Computed values

When α-germanium(II) telluride (R3m) is calculated with LAK, the bulk modulus is 22 GPa. Experimentally, it has a bulk modulus of 49.9 GPa.

When electrons in the conduction band of Sn3Bi2Te2S4 (R-3m) is calculated with r²SCAN+SOC (remark: The undoped crystal's own electrons and holes change the coefficient by 10 μV/K or more up to 10¹⁹ per cm³ at 300 K, up to 10¹⁹ at 600 K and up to 10²⁰ at 900 K, and the second set's often at heavier doping and lower temperature too. Those values, of which some even have their sign reversed, hang on the gap, and on giving electrons and holes the same relaxation time. r2SCAN usually makes a gap too narrow. HSE06 gives these bands a gap of 0.12 eV), the highest power factor over relaxation time (300 K) is 8.4 ×10¹⁰ W/(m K² s), the highest power factor over relaxation time (600 K) is 21 ×10¹⁰ W/(m K² s) and the highest power factor over relaxation time (900 K) is 31 ×10¹⁰ W/(m K² s).

When AuPd4Sc (Cmmm) is calculated with r2SCAN, the quadrupole coupling size (Au) is 229 MHz and the highest NQR line (Au) is 114 MHz.

We ran r²SCAN+SOC on NaK2BP2 (C2/m) and found that its undoped Seebeck coefficient (900 K) is -95 μV/K.

When IrAg2F7 (C2/c) is calculated with r2SCAN, the field gradient Vzz (Ir) is -52.3 ×10²¹ V/m², the field gradient's asymmetry (Ir) is 0.18, the quadrupole coupling size (Ir) is 1031 MHz and the highest NQR line (Ir) is 518 MHz.

We ran HSE06 on the H interstitial (H_i) in Ba4O3 (P-43m) (remark: further charges may be stable) and found that its transition level above valence band (+1/-1) is 0.33 eV and its transition level below conduction band (+1/-1) is 0.12 eV.

When IrSrBa (P2_1/m) is calculated with r²SCAN+rVV10, the volume is 39.8 Å³/atom.

When Li substituting for Cd (Li_Cd) in BeCd2O3 (Cmc2_1) (growth conditions giving the lowest defect formation energy) is calculated with r²SCAN with HSE06 band edges, the formation energy with Fermi level in mid gap is 1.05 eV.

We ran HSE06+SOC on electrons in the conduction band of trigonal barium silicide (P-3m1) and found that its Seebeck coefficient at 900 K (doping 1e+18 per cm³) is -7 μV/K, its Seebeck coefficient at 900 K (doping 1e+19 per cm³) is -7 μV/K, its Seebeck coefficient at 900 K (doping 1e+20 per cm³) is -8 μV/K and its Seebeck coefficient at 900 K (doping 1e+21 per cm³) is -14 μV/K.

We ran r²SCAN with HSE06 band edges on Nb on Ti's site in Pb2ZrTiO6 (P4mm) (in the growth that favours it most) (remark: further charges may be stable) and found that its formation energy with Fermi level in mid gap is -0.39 eV.

We ran r²SCAN+rVV10 on Ta2AgSe2S4 (C2/m) and found that its net moment is 0.00 μB/atom.

When CuLaSi (P6_3/mmc) is calculated with HSE06+SOC, the undoped Seebeck coefficient with scattering by density of states (300 K) is 16 μV/K.

We ran r2SCAN on MoCr (Pm-3m) and found that its mean spins by Hirshfeld partitioning (Cr) is 0.78 μB.

We ran r2SCAN on iridium-193 Mössbauer spectra of IrCaF5 (C2/c) and found that its quadrupole splitting (Ir) is -3.81 mm/s, its field gradient Vzz (Ir) is -22.7 ×10²¹ V/m² and its field gradient's asymmetry (Ir) is 0.75.

We ran r²SCAN+rVV10 with HSE06 band edges on Gd substituting for Hg (Gd_Hg) in HgMgTe2 (I-42d) (growth conditions giving the lowest defect formation energy) (remark: further charges may be stable) and found that its formation energy with Fermi level at valence band top (charge +1) is 0.30 eV and its formation energy with Fermi level at valence band top (charge -1) is 3.46 eV.

We ran r2SCAN on Hf substituting for Al complexed with Cl substituting for O (Hf_Al–Cl_O) in corundum (aluminum(III) oxide) (remark: the host may rearrange around Cl_O–Hf_Al(-2); the host may rearrange around Cl_O(-1)) and found that its binding energy (positive if they attract) (Cl_O(-1) + Hf_Al(-1) → Cl_O–Hf_Al(-2)) is 1.81 eV.

When TiGeO3 (I4/m) is calculated with r²SCAN+U+SOC, the undoped conductivity over relaxation time (a, 900 K) is 1.2e-05 ×10¹⁸ per Ω m s and the undoped conductivity over relaxation time (c, 900 K) is 3.6e-05 ×10¹⁸ per Ω m s.

We ran r2SCAN on Sn4Pt3IrLa2 (P-4m2) and found that its quadrupole coupling size (Ir) is 235 MHz and its highest NQR line (Ir) is 117 MHz.

When a Na vacancy (V_Na) in NbLaNaKO5 (P4/nmm) is calculated with r²SCAN with HSE06 band edges, the transition level above valence band (+3/+2) is 0.67 eV and the transition level below conduction band (+3/+2) is 4.40 eV.

When a W-on-Lu antisite (W_Lu) in WLu2O6 (P2_12_12_1) (site 4a: 0.01 0.1 0.47) is calculated with r²SCAN with HSE06 band edges (remark: further charges may be stable), the transition level above valence band (0/-2) is 4.28 eV, the transition level below conduction band (0/-2) is 0.68 eV, the transition level above valence band (-2/-3) is 4.52 eV and the transition level below conduction band (-2/-3) is 0.44 eV.

When interstitial O (O_i) in Nb3Bi7O18 (P1) (growth conditions giving the lowest defect formation energy) is calculated with r²SCAN with HSE06 band edges (remark: further charges may be stable), the formation energy with Fermi level in mid gap is 0.86 eV.

We ran HSE06+SOC on the interface of In0.4375Al0.4375Ga0.125P with GaAs grown on AlP0.75Sb0.25(110) and found that its electron barrier from the first layer into the second is -0.194 eV.

We ran r2SCAN on gold-197 Mössbauer spectra of AlAuCu4 (C2/m) and found that its quadrupole splitting (Au) is 0.59 mm/s, its field gradient Vzz (Au) is 5.19 ×10²¹ V/m² and its field gradient's asymmetry (Au) is 0.64.

We ran r2SCAN on a random alloy of Ir0.75Ti0.25O2 (P42/mnm) and found that its mean sizes of spin moments in atomic spheres (Ir) is 0.09 μB.